First-principles data

Crystal; Space group; Case; Theory; Remark; Result
reaction Cu(P(CH3)3)(Cp)* → Cu(P(CH3)3)* + (Cp)* on Al/Cu-terminated θ-CuAl2(101); -; -; rev-vdW-DF2; "this method missed its lab check; the saddle has no imaginary mode on a rigid slab"; apparent activation barrier, referenced to the gas-phase reactant -1.66 eV
post-reaction complex of the gas-phase protolysis Al(N(CH3)2)3 + N2H4 → Al(N(CH3)2)2(NH2NH) + HN(CH3)2; -; singlet state; ωB97X-D3(BJ); -; "entropy relative to the separated reactants at 298 K and 1 bar -163.5 J/(mol K); q_Hirshfeld (first reactant fragment) 0.08 e"
a 4-atom Bi cluster on bare InP(110); -; unreacted with the surface; r2SCAN+rVV10; this method missed its lab check; energy of the heaped or upright form relative to the flat-lying form 0.51 eV
(101) surface of α-cristobalite SiO2 with a single-silanol density of 4.9 nm⁻²; -; "C atom (in C12H29O4Zr; bonded to H, O and 2 C; C-O 1.40 Å, C-C 1.52 Å; one of 3 alike) of reacted Zr(OiPr)4 (turned into C12H29O4Zr (with H from the slab, on O)), adsorbed at a surface density of 0.61 × 10¹⁴ per cm²"; HSE06 ΔSCF on r2SCAN+rVV10 geometries; "not checked against measurements; other products may be lower"; core-level C 1s binding-energy shift (relative to C bonded to H, O and 2 C in gaseous Zr(OiPr)4) -0.37 eV
bare wurtzite ZnO(10-10); -; "surface Zn atom (bonded to 3 O, and to O of the adsorbate; level with the adsorbate-free surface's top heavy atom) beside the adsorbed product of the step AlMe2(OiPr) → AlMe(OiPr)* + Me*, coverage 0.75 per nm²"; HSE06 ΔSCF on r2SCAN+rVV10 geometries; "its lab check passed, but had no case like this; the product may have lower forms"; XPS chemical shift of Zn 2p3/2 from the substrate component 0.12 eV
amorphous HfO2 bearing 6.7 fluorine atoms per square nanometer; -; "Cl atom (bonded to Mo; one of 2 alike) of intact adsorbed MoO2Cl2, adsorbed at a surface density of 0.84 × 10¹⁴ per cm²"; r2SCAN+rVV10; "one small patch, and a learned potential made the glass; the surface is metastable, as it has a lower form; at best metastable, as a reacted form is lower"; "Cl–Mo bond length 2.26 Å; vertical distance above the highest heavy atom of the adsorbate-free surface 0.6 Å"
TiN; Fm-3m; dissolved Nb, rich limits set by the pure elements or spontaneous vacancies, ignoring other compounds; RPBE on r2SCAN geometries; "not checked against measurements; this route is in doubt"; "Q_int (equilibrium, Ti-rich, from the most stable site) 10.97 eV; Q_int (equilibrium, N-rich, from the most stable site) 12.73 eV"
SiH2I on the Co/Si-terminated (100) surface of CoSi at an initial CO coverage of 3.4 nm⁻²; -; periodic surface cell of 1.17 square nanometres; rev-vdW-DF2; this method missed its lab check on clean surfaces; "formation energy (gas-phase references: SiH4, HI, H2) -2.83 eV; adsorption energy penalty vs. the clean surface (positive = weaker binding) -0.10 eV"
Cl diffusion along the Σ9 (221)[1-10] symmetric tilt grain boundary in fcc Cu; -; -; r2SCAN meta-GGA; "this method missed its lab check; may depend on the cell's width"; "activation energy in the easiest direction minus the bulk value -0.80 eV; activation energy of the triple product sδD_gb minus that of bulk diffusion (easiest direction) -1.58 eV"
BiSbTe3; P2/m; Si on Sb's site, an ordered alloy, with the pure elements as reservoirs; rev-vdW-DF2 with HSE06 band edges; "an unsure finite-size correction; not checked against measurements"; "defect formation energy at mid-gap 0.65 eV; most stable charge state with the Fermi level at midgap -1 e"
hexagonal lanthanum sesquioxide; P-3m1; complex formed by yttrium substituting for lanthanum and silicon substituting for lanthanum, charge +1, C1 but nearly Cs symmetry, local vibrational mode: the 2nd highest of 4; r2SCAN meta-GGA; its lab check passed, but had no case like this; harmonic vibrational frequency shift on substituting ³⁰Si for the defect's ²⁸Si -13.1 cm-1
reaction Ru(CH2CHCHCH2)(PhEt)(g) + 9 H2(g) → Ru(s) + 7/2 C2H4(g) + 5 CH4(g); -; PhEt: ethylbenzene; RPBE//rev-vdW-DF2; this method missed its lab check, putting depositions too far uphill; "reaction energy (electronic) -6.13 eV; thermodynamic driving force as ΔG of reaction at 200 °C, each gas at 1 bar -4.96 eV; thermodynamic driving force as ΔG of reaction at 300 °C, each gas at 1 bar -4.96 eV; thermodynamic driving force as ΔG of reaction at 400 °C, each gas at 1 bar -4.93 eV"
lone Ta adatom on stepped Hf(0001) at the B step (triangular microfacet); -; -; transition-state theory on PBEsol; "the same calculation in r2SCAN+rVV10 missed its lab check on barriers; the search for paths was incomplete; the adatom is metastable, as it's lower once it enters or rearranges the surface; a saddle lies slightly off the traced path; the saddle is unconfirmed; only a scale, as the barrier is under 3 kT"; "single-path rate of terrace migration by hopping at 25 °C 2.1e+11 s⁻¹; single-path rate of terrace migration by hopping at 100 °C 3e+11 s⁻¹; single-path rate of terrace migration by hopping at 250 °C 4.6e+11 s⁻¹; single-path rate of terrace migration by hopping at 400 °C 5.7e+11 s⁻¹"
pristine Pt(111); -; ordered monolayer of the carboxylic acid C5H10O2 (R-COOH → RCOO* + ½ H2, R = butyl); optB88-vdW on rev-vdW-DF2 geometries; "not checked against measurements; a small difference, which magnifies errors"; "grafting energy per additional molecule between grafting densities of 3.75 and 4.28 nm⁻² (negative = favourable) -1.4 eV; grafting energy per additional molecule between grafting densities of 4.28 and 5.00 nm⁻² (negative = favourable) 0.0 eV"
an O vacancy near the interface of amorphous Al2O3 on monolayer MoS2; -; 2.1 Å into the amorphous Al2O3 from interface 1, total charge 0, reaction: the O vacancy + H2 → 2 H on its cations; HSE06+D3(BJ); "one path at one site in one model; may include a change elsewhere in the stack; not checked against measurements"; "EIS − E(site⁰) − E(H2, gas) 0.25 eV; ETS − E(site⁰) − E(H2, gas) 0.80 eV; EFS relative to neutral site + H2(g) -0.73 eV"
wurtzite AlN; P63mc; Zn on Al's site next to Zr on Al's site, charge -1, spin 1/2, about Cs symmetry, nucleus: Al with 4 N at 1.82 to 1.90 Å, 3.14 Å from the atom with the most spin, mean of 2 alike; r2SCAN on HSE06 geometries; -; "quadrupole coupling constant CQ(²⁷Al) 3.61 MHz; net unpaired spin inside the atomic Voronoi polyhedron 0.006 electrons"
iridium; Fm-3m; Al substituting for Ir at the (111) coherent twin boundary; PBEsol on r2SCAN geometries; "not checked against measurements; the reference site may not be converged"; segregation energy on the site near the fault that is lowest in r2SCAN but not in this method, negative if bound -0.114 eV
pristine Cu2O(111); -; ordered monolayer of the carboxylic acid C12H25NO2 (R-COOH → RCOO* + H*, R = 11-aminoundecyl, H* on a surface anion), surface density 3.23 molecules per nm², 1 in each cell; BEEF-vdW on rev-vdW-DF2 geometries; "not checked against measurements; a non-stoichiometric surface may be more stable; protons moved, so the layer isn't quite the equation's product; includes a rearrangement of the surface"; energy of reaction per attached molecule starting from the unfunctionalised substrate and the gas (negative if downhill) -2.12 eV
vanadium aluminium carbide; P63/mmc; vacancy-mediated migration of titanium, occupying the Al lattice site, associated with a missing Al atom; optB86b-vdW on r2SCAN geometries; the same calculation in r2SCAN missed its lab check; activation energy of diffusion at a fixed vacancy concentration 1.03 eV
the reaction CH3O* → CH3* + O* on Al/Cu-terminated η2-CuAl(001) (axes b < c < a); -; -; harmonic transition-state theory on optB88-vdW//rev-vdW-DF2; the same calculation in rev-vdW-DF2 missed its lab check on barriers; "log10(k1/s⁻¹), forward step, T = 200 °C -0.3; log10(k1/s⁻¹), forward step, T = 300 °C 2.4; log10(k1/s⁻¹), forward step, T = 400 °C 4.2; log₁₀(k_−1/s⁻¹), reverse step, per site with θ = 1 for each reacting adsorbate, T = 300 °C -7.7"
Ni(iPr-amd)2* → Ni(CH3CH(CH3)NC(CH3)NC(CH3)CH3)(iPr-amd)* + H* on the mixed Al/Ni-terminated NiAl(110) surface bearing 7.3 CH3 per nm²; -; 1.64 nm² cell, iPr-amd: N,N'-diisopropylacetamidinate; r2SCAN+rVV10//rev-vdW-DF2; "the same calculation in rev-vdW-DF2 missed its lab check on clean surfaces' barriers; it binds differently on the clean surface"; transition-state energy relative to that on the clean surface, both referenced to the gas phase 1.28 eV
amorphous Ga-Zn oxide (Ga:Zn = 1:2); -; "O atom (bonded to 1 Ga and 3 Zn; 3.16 Å from the defect) at an O vacancy holding one H (charge -1; as H on metal; the missing O was bonded to 1 Ga and 3 Zn; nearest metals Zn at 1.8 Å, Zn at 1.9 Å, Ga at 2.3 Å, Zn at 2.4 Å and Zn at 3.3 Å)"; r2SCAN meta-GGA; "not checked against measurements; a learned potential made the glass; metals trap two of the electrons, and in HSE06 such forms are almost never as stable as charge +1; includes a lasting rearrangement of the glass; without the cell's charged background, about 0.2 eV higher per unit of positive charge; with the core hole its sign may differ"; "initial-state O 1s core-level shift (CLS) from the mean O binding energy in the defect-free film 0.23 eV; initial-state O 1s core-level binding energy shift relative to the same atom in the defect-free structure -0.02 eV"
scandium trialuminide; Pm-3m; suspended 2.53 nm diameter [100]-oriented nanowire, 120-atom Al90Sc30 repeat unit; RPBE on rescaled r2SCAN geometries; this method missed its lab check on elements' work functions; work function Φ 3.74 eV
hydroxylated monoclinic ZrO2(-111) surface (4.5 bridging OH/nm²); -; "O atom (bonded to H and C; donating an H bond to O) of intact adsorbed tBuCOOH, adsorbed at a surface density of 0.75 × 10¹⁴ per cm²"; r2SCAN+rVV10; at best metastable, as a reacted form is lower; "O–H bond length 1.03 Å; O–C bond length 1.30 Å; H···acceptor distance of the hydrogen bond donated to O 1.53 Å; vertical distance above the highest heavy atom of the adsorbate-free surface 1.9 Å"